With GGA-PBEsol, we obtain for H4MgCdO4 (P1) a Voigt–Reuss–Hill shear modulus of 26.59 GPa, an aggregate Young's modulus Y (VRH) of 71.28 GPa, a highest Γ-point phonon frequency of the simulation cell of 3659 1/cm, a mixing energy relative to H2CdO2 and H2MgO2 in the Cm structure of 7.676 meV atom⁻¹, a Poisson's ratio (Voigt–Reuss–Hill average) of 0.340 and an aggregate compressional wave velocity VP of 5.320 km s⁻¹.

Calculations on InGa5ScN7 (R3m) with HSE yield a calculated lowest direct bandgap of 2.202 eV and an orientationally averaged effective hole mass (harmonic average) of 0.723 m_0.

Calculations on tetragonal MgIn2GeN4 (No. 121) with GGA-PBEsol yield a bulk modulus K of 143 GPa.

Calculations on VSiO2 (R-3m) with GGA-PBEsol yield a bulk modulus K of 202 GPa.